Q: What does r2SCAN+D3(BJ) give for monoclinic TaBiO5 (space group No. 15) (remark: without LO-TO splitting)?
A: The highest-frequency Γ mode without LO–TO splitting is 912 1/cm.

Q: What does PET-MAD-S 1.6 (machine-learned potential) give for monoclinic TaRe3 (space group No. 10)?
A: The V/N is 15.4 Å3/atom.

Task: estimate the r²SCAN result for tetragonal ZnTe (space group No. 136) (remark: doubtful: two programs disagree under PBEsol).
Answer: lowest ω_opt(Γ) (< 0 if imaginary) 11.98 1/cm

Q: What does PBEsol+SOC give for monoclinic NaHSe (space group No. 5) (at the lattice parameters of NaHS)?
A: The calculated lowest direct bandgap is 2.452 eV.

Task: estimate the mBEEF result for orthorhombic SrVNO2 (space group No. 46).
Answer: ΔH_f -2.31 eV per atom

Task: estimate the PET-MAD-S 1.6 (machine-learned potential) result for SrCuSn (space group P63/mmc).
Answer: bulk modulus B 44 GPa

Q: What does GFN1-xTB (tight binding) give for hcp Ti (+2.4% isotropic strain within the (10-10) plane)?
A: The lowest ω_opt(Γ) (< 0 if imaginary) is 145.3 1/cm.

Task: estimate the LDA result for In2Sn (space group C2/m) (remark: doubtful: it includes the strain energy of another functional's geometry).
Answer: ΔH_f 0.02 eV per atom

Task: estimate the r²SCAN result for trigonal Pd2In3 (space group No. 164) (-1.6% isotropic strain within the (0001) plane) (remark: doubtful: the k-mesh, or the interpolation on it, may be too coarse).
Answer: elastic strain energy 5.504 meV per atom and mean in-plane stress σ_∥ (positive = tensile) -3.018 GPa

Task: estimate the M06-SX result for rhombohedral In3B2As5 (space group No. 160).
Answer: calculated band gap E_g 0.00 eV

Task: estimate the PET-OMat-S (machine-learned potential) result for KNbTe2 (space group P-6m2).
Answer: G_VRH 24.03 GPa, Hill-averaged Young's modulus 61.22 GPa, c11 82.62 GPa, c12 38.94 GPa, c13 21.49 GPa and c33 78.84 GPa

Task: estimate the r²SCAN result for orthorhombic Y2IrSi (space group No. 38) (uniaxial strain ∥ [001]: -2%).
Answer: lowest ω_opt(Γ) (< 0 if imaginary) 88.76 1/cm